Computed values

crystal; symmetry; case; method; remark; result
rock salt YN; -; silicon substituting for nitrogen, 1 in 27; DFT-r2SCAN; doubtful: the moment doesn't fit the electron count, so bands are partly filled on this k-mesh; "total magnetization of the cell 0.778 μ_B; highest spin moment of any atom 0.259 μ_B"
Ni₆Pd₂CoFe₃; Pm; neutral nickel on the palladium site (next to 2 Co, 4 Fe, 4 Ni and 2 Pd), 24-atom cell, from the pure elements; DFT-HSE06; doubtful: it includes the strain energy of another functional's geometry; energy of formation -0.05 eV
VMo₂WTe₈; P3m1; neutral missing tellurium atom (site 2 of 8), 36-atom cell, from the pure elements; r2SCAN+rVV10; -; energy of formation 2.07 eV
AlInCl₆; C2; -; HSE06+D3; -; average volume per atom 25.4 A^3/atom
TiCuGe; Pnma; -; MS-PBEl; -; mean density of states in a window of roughly ±0.4 eV centred on E_F 0.585 states/eV per atom
AuLa₂; Pnma; (0 0 1) surface plane, 14.1 Å film; DFT-PBEsol; -; mean density of states in a window of roughly ±0.2 eV centred on E_F 1.124 states/eV per atom
PdGeSe₄; -; two-dimensional crystal; DFT-PBEsol; -; IP 5.49 eV
In2Ga4N5As; P3; -; DFT-HSE06; -; "computed largest energy gap near the Fermi level 1.712 eV; computed energy gap between occupied and unoccupied states 1.712 eV"
Sn₂Ni₃Au₂; R-3m; -; DFT-r2SCAN; -; mean density of states in a window of roughly ±0.4 eV centred on E_F 0.472 states/eV per atom
Pd₆LaSi₄; P-6m2; tin substituting for silicon (9-fold site), 1 in 12; DFT-r2SCAN; -; "lattice parameter along the a axis 7.129 Å; lattice parameter c 4.028 Å; avg. dopant–NN distance (9 neighbors) 2.682 Å; atomic volume change ΔΩ/Ω_0 2.254 %"
Fe₂NbZrP₂; Pmn2₁; -; DFT-r2SCAN; -; average bond length from Nb to its 16 closest atoms 2.889 Å
Sn₂Zn₂La₃; Immm; (1 0 0) surface plane, 8.9 Å film; DFT-HSE06; -; WF 3.23 eV
scheelite-type VYO₄; I4₁/a; palladium substituting for vanadium, 1 in 8; DFT-HSE06; -; "lattice parameter along the a axis 5.035 Å; lattice parameter c 11.16 Å; avg. dopant–NN distance (4 neighbors) 1.881 Å; atomic volume change ΔΩ/Ω_0 0.317 %"
MgAg2SiTe4; I-42m; (100) surface, 12.6 Å film; DFT-HSE06; -; "average nearest-neighbor distance ⟨d_NN⟩ 2.591 Å; extent of the slab's atomic coordinates along the surface normal 12.78 Å; shortest interatomic contact 2.440 Å"
CaSb₂F₁₂; C2; two-dimensional crystal, 1 layer; HSE06+D3(BJ); doubtful: it includes the strain energy of another functional's geometry; ΔE_f -2.70 eV per atom
Al₂GaTe₃; C2/m; -; rVV10; -; bulk modulus B_0 24 GPa
PtRuW₂; I4/mmm; -; DFT-HSE06; doubtful: it includes the strain energy of another functional's geometry; ΔE_f -0.20 eV per atom
Mg3S2Se; Cc; neutral Mg vacancy (site 2 of 3), 72-atom cell; DFT-PBEsol; -; "total magnetization of the cell 2 μ_B; highest spin moment of any atom 0.376 μ_B"
W3ReSSe7; P1; Sc substituting for W (next to 2 S and 4 Se), 1 in 6; r2SCAN+D3(BJ); -; "lattice parameter along the a axis 3.363 Å; b-axis length 5.771 Å; lattice parameter c 13.04 Å; avg. dopant–NN distance (6 neighbors) 2.570 Å; atomic volume change ΔΩ/Ω_0 1.121 %"
CuTi₅; Cmmm; (1 0 0) surface plane, 6.0 Å film; DFT-r2SCAN; -; "average nearest-neighbor distance ⟨d_NN⟩ 2.692 Å; extent of the slab's atomic coordinates along the surface normal 4.423 Å; shortest interatomic contact 2.620 Å"
Al₂Ga₂Rh₃RuTa₄; Imm2; -; HISS; -; computed band gap 0.00 eV
Sr2AgGa; Amm2; -; MS0; doubtful: it includes the strain energy of another functional's geometry; ΔE_f -0.33 eV per atom
HfLi₂Cl₆; R-3; -; r2SCAN+D3(BJ)-ATM; -; average volume per atom 22.5 A^3/atom
3R delafossite CuYO₂; -; cadmium substituting for copper, 1 in 7; DFT-HSE06; doubtful: it includes the strain energy of another functional's geometry; energy of substitution 1.61 eV
Sn₂Pd₄YMg; R-3m; (11-20) surface plane, 6.9 Å film; DFT-r2SCAN; -; "average nearest-neighbor distance ⟨d_NN⟩ 2.755 Å; extent of the slab's atomic coordinates along the surface normal 4.943 Å; shortest interatomic contact 2.636 Å"
Ga₂SrS₂Se₂; Cccm; neutral missing gallium atom, 42-atom cell; r2SCAN+rVV10; -; "total magnetization of the cell 1 μ_B; highest spin moment of any atom 0.298 μ_B"
AsP; P21/m; Pb substituting for As, 1 in 16; DFT (LDA); doubtful: it includes the strain energy of another functional's geometry; energy of substitution 0.29 eV
scheelite WCaO₄; -; (1 0 1) surface plane, 4.7 Å film; HLE17; -; E_vac − E_CBM 4.08 eV
RbScTe2; R-3m; (11-20) surface, 6.4 Å film; DFT-PBEsol; -; surface energy 0.45 J/m2
rock salt PbSe; Fm-3m; calcium substituting for lead, 1 in 16; DFT-HSE06; -; energy of substitution -3.10 eV
GaAlAu₂Ge₂Se₈; C2; -; DFT (LDA); -; computed band gap 0.70 eV
Ti₆Li₂O₁₃; C2/m; nitrogen substituting for oxygen (site 2 of 7), 3.85% N; DFT-PBEsol; -; "total magnetization of the cell 1 μ_B; highest spin moment of any atom 0.435 μ_B"